According to GW (G0W0@HSE06), the point defect V_O⁰ (site 3 of 4) in Na4TiO4 [P-1, triclinic] (36-atom simulation cell) (remark: doubtful) has a calculated maximum bandgap in the neighbourhood of the Fermi energy of 3.436 eV.
At the r2SCAN+D3(BJ) level, Sn substituting for Bi (site 1 of 2) in Bi2InSb3Te9 [P3m1] (1 in 6) shows a lattice constant a of 4.310 angstrom, a c-axis length of 30.83 angstrom, an average nearest-neighbor distance at the 6-coordinate dopant site of 3.082 angstrom and a volume change per atom of -0.663 %.
At the r2SCAN level, ScInF4 [P-1, triclinic] shows a calculated maximum bandgap in the neighbourhood of the Fermi energy of 2.974 eV and a calculated energy separation between the highest filled and lowest empty states of 2.974 eV.
At the PBEsol level, MnAlSi(110) [I4mm, tetragonal] (film thickness 10.6 Å) shows a net magnetic moment μ of 0.26 μB per atom.
According to r2SCAN+D3(BJ), PdTe4 [Pmna, orthorhombic] has a lattice constant a of 7.352 angstrom, a unit-cell parameter b of 7.000 angstrom and a c-axis length of 5.436 angstrom.
According to PBEsol, a neutral Pt-on-Pd antisite (11-fold site) in Pt2Pd7 [P-62m] (27-atom cell) has a mean density of states in a window of roughly ±0.4 eV centred on E_F of 1.697 states/eV per atom.
According to vdW-DF-cx, La4NiPt3Sn2 [Cm, monoclinic] (remark: doubtful: it includes the strain energy of another functional's geometry) has a formation energy per atom of -0.92 eV per atom.
At the rSCAN level, the point defect V_Ti⁰ in TiRh7 [Fm-3m, cubic] (supercell of 32 atoms, under titanium-rich conditions) (remark: doubtful: it includes the strain energy of another functional's geometry) shows a formation energy of 3.70 eV.
At the PBEsol level, the point defect Si_V⁰ in MgVSiO5 [Cc, monoclinic] (32-atom simulation cell) shows a net spin magnetization integrated over the cell of 3 μ_B and a maximum site-projected spin moment of 0.784 μ_B.
At the HSE06 level, SrZnSn2(110) [P21/m, monoclinic] (film thickness 9.8 Å) (remark: doubtful: the cells may differ in a second way, such as a distortion that only some of them made, so their differences needn't come from the stated change) shows a mean density of states in a window of roughly ±0.2 eV centred on E_F of 0.288 states/eV per atom.
According to HSE06, the point defect Bi_Pt (next to 1 S, 2 Se and 3 Te) in Pt2S2SeTe [Cm, monoclinic] (1 in every 12 substituted) has a mean density of states in a window of roughly ±0.4 eV centred on E_F of 0.133 states/eV per atom.
At the PBEsol level, Sc4BiTe3 [Cmmm, orthorhombic] shows a mean density of states in a window of roughly ±0.4 eV centred on E_F of 0.657 states/eV per atom, a G_H of 33.34 GPa, a polycrystalline Young's modulus (Hill) of 86.13 GPa, a ν_H of 0.292, an isotropic aggregate V_P of 4.195 km s⁻¹ and a shear sound speed (polycrystalline) of 2.275 km s⁻¹.
At the r2SCAN level, the point defect Pt_Ga⁰ in BaPt2Ga2 [I4/mmm, tetragonal] (25-atom supercell, elemental reference states) shows a formation energy of 0.86 eV.
According to SevenNet-l3i5 (machine-learned potential), Ti2WMoC4 [C2/m, monoclinic] has a formation energy per atom of -0.49 eV per atom.
According to LDA, NiGa4Al [I4/mcm, tetragonal] (remark: doubtful) has a mean density of states in a window of roughly ±0.4 eV centred on E_F of 0.223 states/eV per atom.
According to HSE06, the point defect Pb_Si (4-fold site) in Ca2Ni4AlSi3 [C222, orthorhombic] (1 in every 9 substituted) (remark: doubtful: the cells may differ in a second way, such as a distortion that only some of them made, so their differences needn't come from the stated change) has an energy of substitution of 1.11 eV.
According to r2SCAN, the point defect H_i⁰ in ordered Zr0.75Ti0.25N [Cmmm, orthorhombic] (32-atom simulation cell) has a mean density of states in a window of roughly ±0.4 eV centred on E_F of 0.350 states/eV per atom.
According to r2SCAN+D4, a sheet of BiSbSeTe2 [R-3m] (1 layer) (remark: doubtful) has an IP of 5.30 eV.
According to HSE06+D3(BJ), the point defect Pb_Hf in 1T-HfTe2 [P-3m1, trigonal] (1 in every 9 substituted) has an energy of substitution of 3.42 eV.
According to r2SCAN+rVV10, LiMnSb [P4/nmm, tetragonal] has a maximum site-projected spin moment of 4.323 μ_B.
At the r2SCAN+SOC level, a neutral Ta vacancy in Ca3ZrTa3N8 [R-3m] (30-atom cell) shows a mean density of states in a window of roughly ±0.4 eV centred on E_F of 0.305 states/eV per atom.
According to HSE06, Sb substituting for Pb in tetragonal PbTiO3 [P4mm] (1 in 8) has a calculated energy separation between the highest filled and lowest empty states of 0.000 eV and a maximum site-projected spin moment of 0.158 μ_B.
According to r2SCAN, CaF2-type PtAl2(311) (film thickness 3.6 Å) has a surface energy of 1.82 J/m².
At the LDA level, zeta-Ti4N3 (remark: doubtful: the average over energy may be far from the value at the Fermi level itself, and can even change the other way) shows a mean density of states in a window of roughly ±0.4 eV centred on E_F of 0.481 states/eV per atom.
At the r2SCAN+SOC level, TaW4(100) [I4/m, tetragonal] (film thickness 17.8 Å) shows an electron work function of 4.38 eV.
According to HSE06, HfZr9Ga6O2 [C2/m, monoclinic] (middle pair) (remark: doubtful: it includes the strain energy of another functional's geometry) has a pair interaction energy E_int (negative values indicate attraction) of 0.005 eV.
According to PBEsol, the point defect Zn_Cu in Y2AuCuSi2 [P-6m2, hexagonal] (1 in every 4 substituted) has an energy of substitution of 0.08 eV.
According to HSE06, BaIrPtGa2(100) [P4/nmm, tetragonal] (film thickness 6.6 Å) (remark: doubtful: it includes the strain energy of another functional's geometry) has a surface energy of 1.01 J/m².
According to HSE06, the point defect Y_Pd⁰ in Y2PdAuAl4 [Amm2, orthorhombic] (32-atom supercell, elemental reference states) (remark: doubtful: it includes the strain energy of another functional's geometry) has a formation energy of 4.71 eV.
At the PBEsol level, Cr4AuGeC2 [P-6m2] shows a bulk modulus B_0 of 222 GPa.
At the r2SCAN level, TiWCrCo5 [Amm2] (remark: doubtful) shows a calculated E_g of 0.00 eV.
At the vdW-DF-C09 level, ZrTiN(001) [C2/m, monoclinic] (film thickness 14.8 Å) shows an electron work function of 3.19 eV.